According to diffusion Monte Carlo on cohesion (with LDA's fixed nodes, against r2SCAN), weberite-type calcium pyroantimonate has a cohesive energy correction ΔE_coh from diffusion quantum Monte Carlo of 0.01 eV per atom.
According to diffusion Monte Carlo on cohesion (with LDA's fixed nodes, against r2SCAN), Al2BeSiN4 in #7 has a cohesive energy correction ΔE_coh from diffusion quantum Monte Carlo of -0.02 eV per atom.
At the diffusion Monte Carlo on cohesion (with LDA's fixed nodes, against r2SCAN) level, calcium tellurate in #60 shows a cohesive energy correction ΔE_coh from diffusion quantum Monte Carlo of -0.25 eV per atom.
At the diffusion Monte Carlo on cohesion (with LDA's fixed nodes, against r2SCAN) level, ordered MgTe0.75Se0.25 in #115 shows a cohesive energy correction ΔE_coh from diffusion quantum Monte Carlo of 0.04 eV per atom.
At the diffusion Monte Carlo on cohesion (with LDA's fixed nodes, against r2SCAN+rVV10) level, BaH4Se3 in #26 shows a cohesive energy correction ΔE_coh from diffusion quantum Monte Carlo of -0.05 eV per atom.
According to diffusion Monte Carlo on cohesion (with LDA's fixed nodes, against r2SCAN+rVV10), calcium chloride hydroxide in #186 has a cohesive energy correction ΔE_coh from diffusion quantum Monte Carlo of -0.13 eV per atom.
According to diffusion Monte Carlo on cohesion (with LDA's fixed nodes, against r2SCAN), β-K2SO4-type cesium selenate in #62 has a cohesive energy correction ΔE_coh from diffusion quantum Monte Carlo of 0.03 eV per atom.
At the diffusion Monte Carlo on cohesion (with LDA's fixed nodes, against r2SCAN) level, Al3Ca3N5 in #2 shows a cohesive energy correction ΔE_coh from diffusion quantum Monte Carlo of -0.06 eV per atom.
According to diffusion Monte Carlo on cohesion (with LDA's fixed nodes, against r2SCAN), magnesium silicofluoride in #148 has a cohesive energy correction ΔE_coh from diffusion quantum Monte Carlo of 0.04 eV per atom.
At the diffusion Monte Carlo on cohesion (with LDA's fixed nodes, against r2SCAN) level, tripotassium hydrogen diselenate in #15 shows a cohesive energy correction ΔE_coh from diffusion quantum Monte Carlo of -0.01 eV per atom.
According to diffusion Monte Carlo on cohesion (with LDA's fixed nodes, against r2SCAN+rVV10), cubic potassium hexabromotellurate has a cohesive energy correction ΔE_coh from diffusion quantum Monte Carlo of -0.11 eV per atom.
According to diffusion Monte Carlo on cohesion (with LDA's fixed nodes, against r2SCAN+rVV10), beta-tellurium trioxide has a cohesive energy correction ΔE_coh from diffusion quantum Monte Carlo of -0.53 eV per atom.
According to diffusion Monte Carlo on cohesion (with LDA's fixed nodes, against r2SCAN), Ba2Rb2O3 in #166 has a cohesive energy correction ΔE_coh from diffusion quantum Monte Carlo of -0.12 eV per atom.
According to diffusion Monte Carlo on cohesion (with LDA's fixed nodes, against r2SCAN), Al3BN4 in #8 has a cohesive energy correction ΔE_coh from diffusion quantum Monte Carlo of 0.01 eV per atom.
At the diffusion Monte Carlo on cohesion (with LDA's fixed nodes, against r2SCAN+rVV10) level, NaB3S5 in #33 shows a cohesive energy correction ΔE_coh from diffusion quantum Monte Carlo of -0.14 eV per atom.
According to diffusion Monte Carlo on cohesion (with LDA's fixed nodes, against r2SCAN+rVV10), ordered Rb0.5Na0.5OH in #140 has a cohesive energy correction ΔE_coh from diffusion quantum Monte Carlo of -0.03 eV per atom.
At the diffusion Monte Carlo on cohesion (with LDA's fixed nodes, against r2SCAN) level, brenkite (Ca2CO3F2) shows a cohesive energy correction ΔE_coh from diffusion quantum Monte Carlo of -0.09 eV per atom.
At the diffusion Monte Carlo on cohesion (with LDA's fixed nodes, against r2SCAN+rVV10) level, rock salt barium sulphide shows a cohesive energy correction ΔE_coh from diffusion quantum Monte Carlo of -0.24 eV per atom.
At the diffusion Monte Carlo on cohesion (with LDA's fixed nodes, against r2SCAN) level, γ-tellurium dioxide shows a cohesive energy correction ΔE_coh from diffusion quantum Monte Carlo of -0.22 eV per atom.
According to diffusion Monte Carlo on cohesion (with LDA's fixed nodes, against r2SCAN), baghdadite (ZrCa3Si2O9) has a cohesive energy correction ΔE_coh from diffusion quantum Monte Carlo of -0.05 eV per atom.
At the diffusion Monte Carlo on cohesion (with LDA's fixed nodes, against r2SCAN+rVV10) level, Mg2CaP2 in #164 shows a cohesive energy correction ΔE_coh from diffusion quantum Monte Carlo of -0.28 eV per atom.
At the diffusion Monte Carlo on cohesion (with LDA's fixed nodes, against r2SCAN) level, CaNaP in #189 shows a cohesive energy correction ΔE_coh from diffusion quantum Monte Carlo of -0.11 eV per atom.
At the diffusion Monte Carlo on cohesion (with LDA's fixed nodes, against r2SCAN+rVV10) level, NaC2H3N4·2H2O in P-1 shows a cohesive energy correction ΔE_coh from diffusion quantum Monte Carlo of -0.04 eV per atom.
At the diffusion Monte Carlo on cohesion (with LDA's fixed nodes, against r2SCAN) level, c-zirconium(IV) nitride shows a cohesive energy correction ΔE_coh from diffusion quantum Monte Carlo of 0.13 eV per atom.
At the diffusion Monte Carlo on cohesion (with LDA's fixed nodes, against r2SCAN+rVV10) level, CaF2 in Fm-3m shows a cohesive energy correction ΔE_coh from diffusion quantum Monte Carlo of -0.17 eV per atom.
At the diffusion Monte Carlo on cohesion (with LDA's fixed nodes, against r2SCAN+rVV10) level, metaarsenic acid in #2 shows a cohesive energy correction ΔE_coh from diffusion quantum Monte Carlo of -0.05 eV per atom.
At the diffusion Monte Carlo on cohesion (with LDA's fixed nodes, against r2SCAN) level, Ba2PCl in R-3m shows a cohesive energy correction ΔE_coh from diffusion quantum Monte Carlo of -0.12 eV per atom.
According to diffusion Monte Carlo on cohesion (with LDA's fixed nodes, against r2SCAN), CaB2C6 in Fmm2 has a cohesive energy correction ΔE_coh from diffusion quantum Monte Carlo of -0.05 eV per atom.
At the diffusion Monte Carlo on cohesion (with LDA's fixed nodes, against r2SCAN) level, Sr2P2Se6 in #14 shows a cohesive energy correction ΔE_coh from diffusion quantum Monte Carlo of -0.01 eV per atom.
At the diffusion Monte Carlo on cohesion (with LDA's fixed nodes, against r2SCAN+rVV10) level, SeS7 in P1 shows a cohesive energy correction ΔE_coh from diffusion quantum Monte Carlo of -0.17 eV per atom.
According to diffusion Monte Carlo on cohesion (with LDA's fixed nodes, against r2SCAN), Ba4MgSi2N6 in Fddd has a cohesive energy correction ΔE_coh from diffusion quantum Monte Carlo of -0.09 eV per atom.
According to diffusion Monte Carlo on cohesion (with LDA's fixed nodes, against r2SCAN), Na5IO6 in #12 has a cohesive energy correction ΔE_coh from diffusion quantum Monte Carlo of -0.07 eV per atom.